Calculated properties

We ran HSE06 on Cs4CrSe4 (I-42m) and found that its E_form is -1.1 eV/atom. We ran PET-OMat-S (machine-learned potential) on Dy1 Ga3 In1 Ti2 (Fmm2, orthorhombic) and found that its E_form is -0.5 eV/atom. We ran WC on As1 Co1 P1 (P21/c, monoclinic) (remark: doubtful: it includes the strain energy of another functional's geometry) and found that its E_form is -0.5 eV/atom. We ran PET-MAD-S 1.6+D3(BJ) (machine-learned potential) on ZnInAsSe (R3m) and found that its E_form is -0.6 eV/atom. We ran PBEsol on La7YHf6 (Amm2) and found that its E_form is 0.1 eV/atom. We ran MS-PBEl on S1 Te7 W4 (Pm, monoclinic) (remark: doubtful: it includes the strain energy of another functional's geometry) and found that its E_form is -0.1 eV/atom. We ran PBEsol on K1 Sb1 Zn1 (P63/mmc, hexagonal) and found that its E_form is -0.4 eV/atom. We ran PBEsol on Ca1 Cu1 Mg1 (Pbcm, orthorhombic) and found that its E_form is -0.1 eV/atom. We ran HSE06 on Al6 Pt1 Rh5 (Cmmm, orthorhombic) (remark: doubtful: it includes the strain energy of another functional's geometry) and found that its E_form is -1.3 eV/atom. When NbW3Co3NiGe4 (Pm) is calculated with r2SCAN, the E_form is -0.1 eV/atom. We ran PET-MAD-S 1.6 (machine-learned potential) on Al7 Ga1 N4 P4 (P1, triclinic) and found that its E_form is -0.9 eV/atom. When Cd1 S3 Zn2 (R3m, rhombohedral) is calculated with PBEsol, the E_form is -0.7 eV/atom. We ran r2SCAN-L on a free-standing 2D crystal of Pt2 S3 Se1 (Cm, monoclinic) (thickness 1 layer) (remark: doubtful: it includes the strain energy of another functional's geometry) and found that its E_form is -0.4 eV/atom. We ran r2SCAN+D3(BJ) on Mo3 S9 Se1 W2 (Cm, monoclinic) and found that its E_form is -1.0 eV/atom. We ran PBEsol on ScRuIn (I4mm) and found that its E_form is -0.4 eV/atom. We ran vdW-DF-cx on IrSbTe (P213) (remark: doubtful: it includes the strain energy of another functional's geometry) and found that its E_form is -0.4 eV/atom.